Calculated properties

CoNi₂PtSi₄ (Pm, #6) ((001) in-plane biaxial strain of +2.4%) was studied in rSCAN, where its near-Fermi-level density of states (DOS, window half-width ≈ 0.2 eV) equals 0.278 states/eV per atom.
Within GGA-PBEsol, ordered AgTa₀.₅Nb₀.₅O₃ (R3, #146) is found to have a lattice parameter a of 5.479 Å, a length of lattice vector c of 13.82 Å, a density of 8.118 g/cm3, a mean NN distance of 2.023 Å, a smallest first-neighbour distance of niobium of 1.936 Å and a maximum first-shell bond length around niobium of 2.054 Å.
ordered CuGa₀.₅Al₀.₅O₂ (P-3m1, #164) ((10-10) in-plane biaxial strain of +2.4%) was studied in GGA-PBEsol, where its lowest optical phonon frequency at Γ (imaginary shown as negative) equals 70.02 cm^-1.
A sheet of AgNbCl6 (on the lattice of NaNbCl6) was studied in GGA-PBEsol, where its electron effective mass equals 1.84 mₑ.
ordered PtS₀.₅Se₀.₅Te (Pm, #6) was studied in r2SCAN+rVV10, where its near-Fermi-level density of states (DOS, window half-width ≈ 0.2 eV) equals 0.271 states/eV per atom.
Fe₃Ge₆HfMn₃ (P2, #3) (-1% [100] uniaxial strain) was studied in PET-OMat-S (machine-learned potential), where its average volume per atom equals 14 A^3/atom.
Hf2ZrVO8 (C2/m) was studied in GGA-PBEsol, where its formation energy per atom equals -3.2 eV per atom.
cubic SiSr₂ (Fm-3m, #225) was studied in GW (G0W0@PBEsol), where its calculated band gap E_g equals 0.8 eV.